DFT results

iodine-doped SnO₂ (space group P42/mnm) with 2.08% of the oxygen substituted (1.1×10²¹ dopant atoms/cm³), q = 0 dopants in a periodic supercell, undoped-host r2SCAN lattice parameters, site symmetry C_s, scalar-relativistic
functional: DFT (r2SCAN)
remark: the same calculation in HSE06 missed its lab check; another form is close in energy, and other methods may prefer it; the Fermi level is uncertain
Fermi level with the valence band maximum set to zero: 3.259 eV
absorption-edge blueshift: 1.665 eV

heavily selenium-doped GaSb (F-43m, 1.1×10²¹ dopant atoms/cm³ on 6.25% of the antimony sites), without spin-orbit coupling, r2SCAN+rVV10 cell size and shape kept as before doping, periodically spaced neutral dopants
functional: TASK on r2SCAN geometries
remark: the same calculation in HSE06 missed its lab check; the band is ill-defined at some k-points; the Fermi level is uncertain; the sampled k-points may miss some valleys
Fermi level with the valence band maximum set to zero: 1.438 eV
absorption-edge blueshift: 0.624 eV

In2O3 (Ia-3) with Br on 2.08% of the O sites (9.5×10²⁰ cm⁻³), periodic array of neutral dopants, at the undoped r2SCAN lattice, no spin-orbit coupling
functional: DFT (r2SCAN)
remark: the same calculation in HSE06 missed its lab check
Fermi level with the valence band maximum set to zero: 2.863 eV
absorption-edge blueshift: 1.230 eV
electron optical mass: 0.391 mₑ
unscreened plasma frequency: 1.83 eV

P-doped ZnO (P63mc, 1.39% of Zn sites substituted, 5.9×10²⁰ cm⁻³), neutral dopants in a periodic supercell, lattice constants fixed at the undoped r2SCAN values, 3m site symmetry, without SOC
functional: DFT (r2SCAN)
remark: the same calculation in HSE06 missed its lab check; the Fermi level is uncertain
Fermi level with the valence band maximum set to zero: 2.593 eV
absorption-edge blueshift: 1.538 eV